Compound  Symmetry  Functional  Direct absorption onset at α = 1 μm⁻¹ [eV]  Calculated E_onset − E_g [eV]  Direct absorption onset at α = 10 μm⁻¹ [eV]  Absorption coefficient at 589 nm from direct transitions [per μm]  Ideal solar conversion efficiency of a 0.5 micron thick PV cell without phonon-assisted absorption [%]
Na2BaPbCl6 (sodium barium lead chloride)  R3, #146  r²SCAN shifted to the HSE06 gap + spin-orbit coupling  4.60  0.03  4.62  0.00  0.0
C20H26CoF8N4O10  P-1, #2  r²SCAN+rVV10 shifted to the HSE06 gap  5.85  1.06  8.08  0.00  0.0
C12H11ClO4S  P-1, #2  r²SCAN+rVV10 shifted to the HSE06 gap  4.43  0.12  4.73  0.00  0.0
TlNpSnBr6 (thallium neptunium tin bromide)  P-31c, #163  r²SCAN+rVV10 shifted to the HSE06 gap  4.13  0.79  4.48  0.00  0.4
CsNbOBr4  C2  r²SCAN+rVV10 shifted to the HSE06 gap  2.88  0.02  2.98  0.00  5.9
SrCeGe2O7  C2, #5  r²SCAN shifted to the HSE06 gap  4.15  0.06  4.37  0.00  0.0
C12H19N3O5  C2  r²SCAN+rVV10 shifted to the HSE06 gap  4.86  0.03  4.86  0.00  0.0
LiAgZnF6  P42nm  r²SCAN shifted to the HSE06 gap  2.77  0.02  2.82  0.00  6.8
Na2LiIrCl6 (sodium lithium iridium chloride)  R3, #146  r²SCAN shifted to the HSE06 gap  3.91  0.04  4.03  0.00  0.1
C35H24Cu2N2O14  P-1, #2  r²SCAN+rVV10 shifted to the HSE06 gap  4.61  0.63  5.30  0.00  0.0
SrYNpO6 (strontium yttrium neptunium oxide)  P-31c, #163  r²SCAN shifted to the HSE06 gap  3.32  0.10  4.25  0.00  1.9
ordered NaMg0.5Cd0.5F3  P21/c, #14  r²SCAN shifted to the HSE06 gap  7.57  0.49  7.96  0.00  0.0
Rb3Ac2PuSe6 (rubidium actinium plutonium selenide)  C2/m, #12  r²SCAN+rVV10 shifted to the HSE06 gap  3.19  0.52  4.29  0.00  1.3
BaZrWO6  P-31c  r²SCAN shifted to the HSE06 gap  5.21  0.29  5.39  0.00  0.0
IrPCl2  P3m1, #156  r²SCAN+rVV10 shifted to the HSE06 gap  3.76  0.28  3.83  0.00  0.4
C7H12O4  C2  r²SCAN+rVV10 shifted to the HSE06 gap  5.93  0.06  7.43  0.00  0.0
KAm(NH2)4  C2/c  r²SCAN shifted to the HSE06 gap  2.78  0.04  2.80  0.00  7.0
C12H16AgBF4N4O2  P-4, #81  r²SCAN+rVV10 shifted to the HSE06 gap  6.62  0.03  6.73  0.00  0.0
C6H4CdN2O4S3  P212121, #19  r²SCAN+rVV10 shifted to the HSE06 gap  4.11  0.17  4.13  0.00  0.0
C13H8BrI2NO  P-1, #2  r²SCAN+rVV10 shifted to the HSE06 gap  2.85  0.10  2.99  0.00  6.3
SiH2Br2  Fdd2, #43  r²SCAN+rVV10 shifted to the HSE06 gap  6.21  0.37  6.41  0.00  0.0
NaCeVO5 (sodium cerium vanadium oxide)  C2/c, #15  r²SCAN shifted to the HSE06 gap  4.23  0.29  4.60  0.00  0.0
TlCeNiF6  P-31c  r²SCAN+U shifted to the HSE06 gap  6.02  1.90  7.75  0.00  0.0
Fr3RbF4 (francium rubidium fluoride)  Cmmm, #65  r²SCAN shifted to the HSE06 gap + spin-orbit coupling  6.56  0.51  7.69  0.00  0.0